the gas-phase dissociative ionization e⁻ + TeO → Te + O⁺ + 2 e⁻; CCSD(T)//ωB97X-D3(BJ) (remark: not checked against measurements); thermochemical threshold energy at 0 K: 17.18 eV
gas-phase dissociative electron attachment e⁻ + MoO(NMe2)2 → MoO(NMe2)⁻ + NMe2; r2SCAN-D4//ωB97X-D3(BJ) (remark: not checked against measurements); thermochemical threshold energy at 0 K: 2.45 eV
the gas-phase ion-pair formation e⁻ + Si2Cl6 → SiCl3⁺ + SiCl3⁻ + e⁻; ωB97M-V//ωB97X-D3(BJ) (remark: not checked against measurements); thermochemical threshold energy at 0 K: 8.08 eV
gas-phase DEA reaction AlFI2 + e⁻ → AlFI⁻ + I; PBE0-D3(BJ)//ωB97X-D3(BJ) (remark: not checked against measurements); thermochemical threshold energy at 0 K: 1.03 eV
the gas-phase dissociative ionization e⁻ + GeF4(NH3) → GeF3(NH3) + F⁺ + 2 e⁻; ωB97M-V//ωB97X-D3(BJ) (remark: not checked against measurements); thermochemical threshold energy at 0 K: 22.72 eV
the gas-phase dissociative ionization e⁻ + Y(NH2)3 → Y(NH2)2 + NH2⁺ + 2 e⁻; ωB97M-V//ωB97X-D3(BJ) (remark: not checked against measurements); thermochemical threshold energy at 0 K: 15.35 eV
gas-phase dissociative ionization e⁻ + SeH(OtBu) → Se(OtBu)⁺ + H + 2 e⁻; ωB97M-V//ωB97X-D3(BJ) (remark: not checked against measurements); thermochemical threshold energy at 0 K: 11.11 eV
the gas-phase ion-pair formation e⁻ + SiF(OEt) → Si(OEt)⁺ + F⁻ + e⁻; PBE0-D3(BJ)//ωB97X-D3(BJ) (remark: not checked against measurements); thermochemical threshold energy at 0 K: 9.29 eV
gas-phase ion-pair formation e⁻ + W(vinyl)Cl5 → W(vinyl)Cl4⁺ + Cl⁻ + e⁻; ωB97M-V//ωB97X-D3(BJ) (remark: not checked against measurements); thermochemical threshold energy at 0 K: 6.44 eV
the gas-phase dissociative electron attachment e⁻ + HfCl2(OiPr) → HfCl2 + OiPr⁻; B2GP-PLYP-D3(BJ)//ωB97X-D3(BJ) (remark: not checked against measurements; spin-contaminated); thermochemical threshold energy at 0 K: 3.71 eV
gas-phase dissociative ionization e⁻ + SnCl4(thf) → SnCl4⁺ + THF + 2 e⁻, thf: tetrahydrofuran; ωB97M-V//ωB97X-D3(BJ) (remark: not checked against measurements); thermochemical threshold energy at 0 K: 11.85 eV
the gas-phase dissociative ionization e⁻ + IrO2I2 → IrO2I⁺ + I + 2 e⁻; r2SCAN-D4//ωB97X-D3(BJ) (remark: not checked against measurements); thermochemical threshold energy at 0 K: 10.28 eV